[HSE06] RbUO3 (space group Pm-3m), Na substituting for Rb, 1 in 8: theoretical HOMO-LUMO gap = 3.404 eV, total magnetization of the cell = 8 μ_B, largest local magnetic moment (spin contribution) = 0.874 μ_B